{"compound": "amorphous germanium-tellurium-sulfur (23 at.% Ge, 41 at.% Te and 36 at.% S)", "method": "r2SCAN meta-GGA", "remark": "a learned potential made the glass", "ε(0)": 14.416}
{"compound": "amorphous In80Zn11Al9 oxide", "method": "r2SCAN meta-GGA", "remark": "a learned potential made the glass", "ε(0)": 15.769}
{"compound": "amorphous Si-Al-Ti-O (cation ratio Si:Al:Ti = 59:25:16)", "method": "r2SCAN meta-GGA", "remark": "a learned potential made the glass", "ε(0)": 6.434}
{"compound": "amorphous In-Si-Zn-Ga-O (cation ratio In:Si:Zn:Ga = 51:29:15:5)", "method": "r2SCAN meta-GGA", "remark": "a learned potential made the glass", "ε(0)": 10.764}
{"compound": "amorphous Nb-Ta-W-Ti-O (cation ratio Nb:Ta:W:Ti = 44:21:18:17)", "method": "r2SCAN meta-GGA", "remark": "a learned potential made the glass", "ε(0)": 20.564}
{"compound": "amorphous Si73Mg27 oxynitride with 72% N", "method": "r2SCAN meta-GGA", "remark": "a learned potential made the glass", "ε(0)": 9.298}
{"compound": "amorphous Si21.9Al13.7Zr3.5O40.2N20.7", "method": "r2SCAN meta-GGA", "remark": "a learned potential made the glass", "ε(0)": 8.220}
{"compound": "amorphous Si21.9Al10.7Ca8.7O39.4N19.4", "method": "r2SCAN meta-GGA", "remark": "a learned potential made the glass", "ε(0)": 8.182}
{"compound": "amorphous Si-B-Al-Y-O (cation ratio Si:B:Al:Y = 72:12:9:7)", "method": "r2SCAN meta-GGA", "remark": "a learned potential made the glass", "ε(0)": 4.733}
{"compound": "amorphous Si-La-Al-O (cation ratio Si:La:Al = 65:25:10)", "method": "r2SCAN meta-GGA", "remark": "a learned potential made the glass", "ε(0)": 8.212}
{"compound": "amorphous La30Si28Al27Mg15 oxide", "method": "r2SCAN meta-GGA", "remark": "a learned potential made the glass", "ε(0)": 11.739}
{"compound": "amorphous Y18.8Zr10.8La7.6Si2.8O46.2N13.8", "method": "r2SCAN meta-GGA", "remark": "a learned potential made the glass", "ε(0)": 24.092}
{"compound": "amorphous Ge32Se44S24", "method": "r2SCAN meta-GGA", "remark": "a learned potential made the glass", "ε(0)": 7.350}
{"compound": "amorphous germanium-antimony-selenium (36 at.% Ge, 26 at.% Sb and 38 at.% Se)", "method": "r2SCAN meta-GGA", "remark": "a learned potential made the glass", "ε(0)": 24.137}
{"compound": "amorphous Ta-doped HfO2 (5 cation % Ta)", "method": "r2SCAN meta-GGA", "remark": "a learned potential made the glass", "ε(0)": 19.603}
{"compound": "amorphous Zn-Ga-Sn-In-O (cation ratio Zn:Ga:Sn:In = 48:22:18:12)", "method": "r2SCAN meta-GGA", "remark": "a learned potential made the glass", "ε(0)": 13.446}